{"formula": "cubic perovskite STO", "case": "yttrium on the titanium site, 1-in-8 replacement", "xc": "r2SCAN", "remark": "doubtful", "total magnetic moment per cell [Bohr magnetons]": 0.332, "max. atomic spin moment ms [Bohr magnetons]": 0.031}
{"formula": "Sc2NiAl4Ge2", "sg": "I4/mmm", "xc": "PBEsol", "density of states within about 0.2 eV of the Fermi energy [states/eV per atom]": 0.346, "arithmetic mean of the Voigt and Reuss shear moduli [GPa]": 61.44, "aggregate Young's modulus Y (VRH) [GPa]": 153.7, "C11 [GPa]": 190.8, "C12 [GPa]": 57.29, "C13 [GPa]": 52.65}
{"formula": "Y3RhGe3", "sg": "#2", "xc": "r2SCAN", "density of states within about 0.4 eV of the Fermi energy [states/eV per atom]": 0.509}
{"formula": "pseudo-hollandite TlCr5S8", "case": "neutral chromium vacancy (site 2 of 3), cell size N_atoms = 28", "xc": "r2SCAN", "remark": "not the ground state", "total magnetic moment per cell [Bohr magnetons]": 24, "max. atomic spin moment ms [Bohr magnetons]": 2.865}
{"formula": "NbV2W9", "sg": "Immm", "xc": "OFR2", "remark": "doubtful: the average over energy may be far from the value at the Fermi level itself, and can even change the other way", "density of states within about 0.4 eV of the Fermi energy [states/eV per atom]": 0.453}
{"formula": "Sc3Co8Sn", "sg": "P3m1", "case": "Fe substituting for Co (site 1 of 4), 1 in 24", "xc": "PBEsol", "ΔE_sub [eV]": 0.11}
{"formula": "Ag2ZrCl6", "sg": "R-3", "xc": "PBEsol", "remark": "without LO-TO splitting", "maximum zone-center phonon frequency (no LO-TO splitting) [1/cm]": 319}
{"formula": "VMo2S4", "sg": "P-1", "xc": "HSE06", "remark": "doubtful", "max. atomic spin moment ms [Bohr magnetons]": 2.280}
{"formula": "Ca2Au4SO7", "sg": "P1", "case": "middle pair", "xc": "PBEsol", "theoretical largest Eg near the Fermi energy [eV]": 1.433, "theoretical highest occupied to lowest unoccupied eigenvalue gap [eV]": 1.433}
{"formula": "Ti3MoPt(110)", "sg": "#63", "case": "t_film = 8.5 Å", "xc": "r2SCAN+rVV10+SOC", "density of states within about 0.2 eV of the Fermi energy [states/eV per atom]": 0.881}
{"formula": "MgCd2ZnS4", "sg": "R3m", "case": "(11-20) surface, 8.0 Å film", "xc": "HSE06", "theoretical band gap [eV]": 3.16}
{"formula": "SbP5(001)", "sg": "#11", "case": "t_film = 16.3 Å", "xc": "SG4", "vacuum work function [eV]": 4.66}
{"formula": "rhombohedral lanthanum chromite", "case": "cobalt on the chromium site, 1-in-8 replacement", "xc": "r2SCAN", "total magnetic moment per cell [Bohr magnetons]": 1, "max. atomic spin moment ms [Bohr magnetons]": 2.946}
{"formula": "YSc2Pd4In", "sg": "#166", "case": "gadolinium on the yttrium site, 1-in-4 replacement", "xc": "MACE-MPA-0 (machine-learned potential)", "ΔE_sub [eV]": 0.17}
{"formula": "MgSn2Sb2(100)", "sg": "#36", "case": "t_film = 9.5 Å", "xc": "r2SCAN", "⟨dNN⟩ [angstrom]": 2.900, "geometric slab thickness excluding atomic radii [angstrom]": 7.168, "minimum distance between any two atoms [angstrom]": 2.775}
{"formula": "SrZnSn2", "sg": "P21/m", "case": "(010) surface, 4.5 Å film", "xc": "PBEsol", "remark": "doubtful: the reference from which the result counts may be unsound", "E_surf [J/m^2]": 0.67}